With rev-vdW-DF2//r2SCAN+rVV10, we obtain for the reaction N2H4 → NHNH2* + H* (dissociative adsorption) on clean Re(0001) (cell cross-section 1.05 nm² parallel to the surface) (remark: r2SCAN+rVV10 missed its lab check on barriers) an activation energy from the adsorbed state of 0.82 eV, a transition-state energy relative to the separated reactants of -0.73 eV and an activation energy for the back reaction of 1.87 eV.

With rev-vdW-DF2, we obtain for Al(N(CH3)2)Cl2 adsorbed on Al/Cu-terminated η2-CuAl(001) (axes b < c < a) (remark: this method missed its lab check) a surface binding energy of the adsorbate, Eb (negative if bound) of -2.65 eV and a formation energy referenced to solid Al and gas-phase CH4, NH3, HCl and H2 of -3.19 eV.

With r2SCAN+rVV10, we obtain for Pca2₁ HfO2 with 6.25% In on cation sites, compensated by vacancies on 1.56% of O sites ((111)-oriented film at 0% biaxial strain, single Hf30In2O63 special quasirandom structure) a mean net Bader charge of In of 2.00 e.

Calculations on an antipolar Pbca Hf0.5Zr0.5O2 (100) slab in vacuum (6 cation layers) (indices in the a, b, c = 10.0, 5.2, 5.1 Å setting, Hf/Zr alternating plane by plane, after adsorption of 1 HCl per side per 27 Å² cell) with one-shot HSE06 on r2SCAN+rVV10 orbitals and geometries (remark: not checked against measurements; sensitive to the arrangement of H; the k-mesh can miss a band edge) yield an ionisation energy (mean of both faces) of 8.38 eV, a mean electron affinity of the two faces of 3.27 eV and a calculated band gap (counting any surface states) of 5.1 eV.